Calculated properties

We ran DD-PBE0 on HSE06 geometries on Al on Si's site next to C on Si's site in alpha-quartz SiO2 (space group P3221) (charge +1, spin 1, about C1 symmetry, nucleus: Al with 4 O at 1.68 to 1.81 Å, part of the defect, 3.56 Å from the atom with the most spin) (remark: the isotropic part lacks core polarization) and found that its ²⁷Al isotropic hyperfine coupling constant is -13.2 MHz and its axial hyperfine coupling constant b of ²⁷Al with A∥ = a + 2b is -0.44 MHz.
We ran r2SCAN with half a core hole on an O atom (neighbours Ga at 1.82 Å (which has 4 O), Zn at 2.01 Å (5 O), In at 2.03 Å (5 O)) in amorphous oxide with a metal composition of In:Ga:Zn = 4:2:3 (no defects, quench #4, broadening = 1 eV, energy calibrated to expt. ZnO peak) (remark: not checked against measurements; a learned potential made the glass) and found that its O K-edge absorption cross section at the 1st of 2 peaks is 1.11 Mb and its σ_peak (O K-edge, 2nd of 2 peaks) is 0.63 Mb.
We ran PBE0-D3(BJ)//ωB97X-D3(BJ) on PF3⁻ formation from Mo(PF3)3 by gas-phase DEA with loss of neutral Mo(PF3)2 (remark: not checked against measurements; a ground state's spin is unsure) and found that its 0 K thermochemical limit for the reaction is 2.93 eV.
We ran r2SCAN+rVV10 on the etch step (*Ge)2(*SiH)GeH + HF(g) → (*Ge)2GeHF + *SiH2 (HF breaking the Ge-Si dimer bond) on Si0.5Ge0.5(100) (2×1) reconstruction with one H on each atom of the dimers (surface area of 1.22 nm² per cell) (remark: one random arrangement of the alloy) and found that its ΔZPE of activation from the adsorbed state is -0.07 eV, its zero-point vibrational energy correction to the TS energy, with separated reactants as the zero of energy is -0.02 eV, its zero-point energy change upon adsorption prior to reaction is 0.04 eV and its zero-point contribution to the reaction energy, referenced to the separated reactants and taken to the product is 0.02 eV.
We ran r2SCAN on HSE06 geometries on the S_{Si} defect in diamond cubic Si (space group Fd-3m) (charge +1, spin 1/2, about C3v symmetry, nucleus: Si with 4 Si at 2.35 to 2.37 Å, 3.77 Å from the atom with the most spin, mean of 6 alike) (remark: the isotropic part lacks core polarization) and found that its ²⁹Si isotropic hyperfine coupling constant is -11.0 MHz and its axial component b of the ²⁹Si hyperfine tensor (A∥ = a + 2b) is -0.68 MHz.
When the aqueous equilibrium [SiF2(OH)2(H2O)] ⇌ [SiF2(OH)3]⁻ + H⁺ is calculated with r2SCAN-D4/SMD//B3LYP-D4 with 12 explicit outer waters (remark: the same calculation in ωB97M-V/SMD missed its lab check; the method's mean absolute error on like measurements is 2.6 log units), the acid dissociation constant (pKa) at 25 °C is 1.6.
When H2S/diamond(111) with 1 ML of H atop the surface C atoms (adsorbed without dissociation, 1.14/nm²) is calculated with r2SCAN+rVV10, the closest-contact distance between adsorbate S and surface H atoms not bonded to each other is 2.82 angstrom and the largest change in S-H bond length on adsorption is 0.002 angstrom.
When Sc,V-codoped polar orthorhombic ZrO2 (Pca2₁) with 6.25% Sc and 6.25% V on the cation sites (cell and ions relaxed to zero stress, single Zr28Sc2V2O64 SQS cell) is calculated with r²SCAN (remark: not checked against measurements), the isotropic aggregate bulk modulus, (KV + KR)/2 is 175 GPa and the Hill shear modulus, GH is 80 GPa.
We ran BEEF-vdW on rev-vdW-DF2 geometries on an ordered monolayer of the thiol C2H6S (R-SH → RS* + ½ H2, R = ethyl) on clean Cu(100) (1-molecule cell, 3.94 molecules/nm²) (remark: not checked against measurements) and found that its work function Φ of the uncoated substrate is 4.73 eV.
When the electron-induced cleavage of a free GeH2(NH2)2 molecule into neutral GeH2(NH2), the NH2⁺ fragment ion and 2 outgoing electrons is calculated with r2SCAN-D4//ωB97X-D3(BJ) (remark: not checked against measurements), the 0 K thermochemical limit for the reaction is 14.40 eV.
When the gas-phase reaction PCl3 + NH3 → PCl2(NH2) + HCl is calculated with ωB97M-V//PBE0-D3(BJ) (remark: not checked against measurements), the 298 K reaction enthalpy is -4.1 kJ mol⁻¹, the Gibbs energy change on reaction at 298 K and 1 bar is -7 kJ mol⁻¹, the Gibbs energy change on reaction at 500 K and 1 bar is -9 kJ mol⁻¹ and the Gibbs energy change on reaction at 700 K and 1 bar is -11 kJ mol⁻¹.
We ran r2SCAN+rVV10 on gadolinium-doped HfO2 in the polar Pca2_1 phase, Gd on 6.25% of cation sites with compensating V_O on 1.56% of O sites (cell and ions relaxed to zero stress, single Hf30Gd2O63 SQS cell) and found that its mean Born dynamical charge of Gd is 4.02 e, its mean Born dynamical charge of Hf is 5.17 e and its mean Born dynamical charge of O is -2.59 e.
When a free-standing rock-salt (Fm-3m) MgO(100) slab with 8 cation layers ((2×2) cell, 2 HCl(ads)/35 Å² on each side) is calculated with one-shot HSE06 on r2SCAN+rVV10 orbitals and geometries (remark: not checked against measurements), the specific surface energy (mean of both faces, relative to the crystal and free HCl at 0 K) is 0.37 J m⁻², the energy relative to the bulk rock salt (Fm-3m) phase and free HCl at 0 K is 50.8 meV per cation and the integral adsorption energy per HCl, starting from the uncovered film (negative for exothermic uptake) is -0.666 eV.
We ran PBEsol + Boltzmann transport with a constant relaxation time on Nb3Ni2Si (space group Fd-3m) (r2SCAN structure) (remark: the same calculation in r2SCAN missed its lab check on Hall coefficients for a constant mean free path; may not be converged) and found that its initial slope dρ_H/dB of the ordinary Hall resistivity at 295 K (negative if electron-like) is -1.68 ×10⁻¹⁰ m³/C.
When dissociative electron capture by gaseous CH3CHF to give CH3CF⁻ and atomic hydrogen (parent molecule: 1-fluoroethyl radical) is calculated with PBE0-D3(BJ)//ωB97X-D3(BJ) (remark: not checked against measurements), the 0 K thermochemical limit for the reaction is 3.54 eV.
We ran HSE06-D3(BJ)//r2SCAN+rVV10 on the reaction Sn (adatom) + Ge (top layer) → Sn (top layer) + Ge (adatom) (incorporation of an adatom) on clean (001) surface of germanium with 2×1 periodicity (A = 2.56 nm² per surface cell) (remark: not checked against measurements) and found that its incorporation energy (negative if favourable) is 0.12 eV.
When tetragonal MoSi2 (space group I4/mmm) (C11b phase, under uniaxial tensile stress along [001]) is calculated with r²SCAN, the effective elastic modulus of the slowest sound wave at tensile strain ε = 5% is 144.0 GPa and the effective elastic modulus of the slowest sound wave at tensile strain ε = 7.5% is 121.1 GPa.
When AlCl3 on the bare molybdenum (110) surface (adsorbed without dissociation, 0.89/nm²) is calculated with vdW-DF2 (remark: the same calculation in r2SCAN+rVV10 missed its lab check; at best metastable, as a reacted form is lower in r2SCAN+rVV10), the E_ads (vs. ½ Al2Cl6) is -1.26 eV.
We ran ωB97M-V//ωB97X-D3(BJ) on gaseous RuCpCl(CO)2 (name: dicarbonylchloro(cyclopentadienyl)ruthenium) and found that its change in cation energy upon geometry optimization from the neutral structure is -0.35 eV and its energy of the optimised anion relative to the vertically formed anion is -0.86 eV.
When an N atom (in C4H12HfN2; bonded to 2 C and Hf; one of 2 alike) of the adsorbed product of the step O-H* + O-Hf(NMe2)3* → (O)2Hf(NMe2)2* + HNMe2 (earlier: Hf(NMe2)4 binds at O-H and loses NMe2 as HNMe2) on hydroxylated (0001) surface of hexagonal La2O3 with 10.0 OH groups per nm² (surface coverage 0.83 nm⁻²) is calculated with r2SCAN ΔSCF on r2SCAN+rVV10 geometries (remark: not checked against measurements; one of several forms of this termination; the surface is metastable, as it has a lower form; the product may have lower forms; a little less sure, as it converged slowly), the core-level shift (CLS) of N 1s referenced to the N atom with 2 C and one Hf as nearest neighbors in an isolated Hf(NMe2)4 molecule is -2.00 eV and the ΔBE_final-state(N 1s) vs. N bonded to 2 C and Hf in Hf(NMe2)4(g) is -0.69 eV.
When an O atom (bonded to 1 In, 1 Ga and 1 Zn; 3.91 Å from the defect) at interstitial H (charge -1; as a hydroxyl; nearest metals Ga at 2.3 Å, Zn at 2.5 Å, Zn at 2.6 Å, In at 3.0 Å and Zn at 3.1 Å) in amorphous InGaZnO4 (cooled at 3 K/ps) is calculated with r²SCAN (remark: such values missed their lab check; a learned potential made the glass; it may ionize in a larger cell; metals trap two of the electrons, and in HSE06 such forms are almost never as stable as charge +1), the nuclear quadrupole coupling constant C_Q of ¹⁷O is 5.58 MHz and the quadrupolar asymmetry parameter ηQ is 0.34.
When thermal ALD of Ir on Ir(111) using Ir(CH2CHCH2)3 and CH3CH2OH (doses: 10 Pa for 2 s then 100 Pa for 10 s, with 5 s purges) is calculated with a mean-field microkinetic model on optB88-vdW//rev-vdW-DF2 (worse than guessing on published processes) (remark: this model missed its lab check; the precursor already loosens a ligand as it lands; the model has no sink for the precursor's carbon, so any that stays limits growth; no growth of Ir, with solid C favoured; that may be false, as this functional puts deposition too far uphill), the net growth per cycle (GPC) of Ir at 200 °C is 0.025 atoms/nm² and the net growth per cycle (GPC) of Ir at 300 °C is 0.12 atoms/nm².
We ran optB88-vdW//rev-vdW-DF2 on the surface reaction Ni(CO)3_ads → Ni(CO)2_ads + CO_ads at the Ni/Si-terminated (111) surface of NiSi (remark: this method puts whole depositions too far uphill) and found that its reaction energy at infinite separation of the adsorbed species is -0.40 eV.
We ran LDA on t-phase (P42/nmc) HfO2 with Si dopants on 3.12% of cation sites and non-charge-compensating vacancies on 3.12% of O sites (cell and ions relaxed to zero stress, single Hf31SiO62 SQS cell) (remark: the same calculation in r2SCAN+rVV10 missed its lab check) and found that its energy difference from the polar Pca2_1 phase, E − E(Pca2_1) is 28.0 meV per formula unit.